First-principles data

trigonal Ba3Fe2RhO9 (P-3m1) was studied in r2SCAN + SOC, where its orbital moment of Fe for c-axis magnetisation equals 0.020 μB, its orbital moment of Rh for c-axis magnetisation equals 0.023 μB, its Fe orbital magnetic moment (spin quantization axis along a) equals 0.019 μB and its Rh orbital magnetic moment (spin quantization axis along a) equals 0.023 μB.
tetragonal ScHf4Co5 (P4/mmm) was studied in r2SCAN + SOC, where its orbital moment of Sc for c-axis magnetisation equals 0.001 μB.
LaFe2B6 (Immm) was studied in r2SCAN + SOC, where its m_orb(Fe) for M ∥ [0 1 −0.42] equals 0.027 μB and its Fe orbital magnetic moment (spin quantization axis along a) equals 0.034 μB.
Li4MoBr6F (F-43m) was studied in r2SCAN + SOC, where its orbital moment of Mo for c-axis magnetisation equals -0.019 μB and its Mo orbital magnetic moment (spin quantization axis along a) equals -0.019 μB.
Within r2SCAN + SOC, tetragonal YSc2Fe (P4/mmm) is found to have an orbital moment of Y for c-axis magnetisation of 0.000 μB, an orbital moment of Fe for c-axis magnetisation of 0.051 μB, an Y orbital magnetic moment (spin quantization axis along a) of -0.002 μB and a Fe orbital magnetic moment (spin quantization axis along a) of 0.057 μB.
Within r2SCAN + SOC, hexagonal Cr4ZnC2As (P-6m2) is found to have an orbital moment of As for c-axis magnetisation of 0.005 μB.
Ni2Pd4Pt3 (C2/m) was studied in r2SCAN + SOC, where its μ_orb of Ni (spins ∥ b) equals 0.043 μB and its m_orb(Ni) for M ∥ [0.73 0 1] equals 0.040 μB.
monoclinic TlMnCr2O8 (C2/m) was studied in r2SCAN + SOC, where its m_orb(Mn) for M ∥ [1 −0.03 0.33] equals -0.025 μB and its m_orb(Mn) for M ∥ [−0.20 0.53 1] equals -0.005 μB.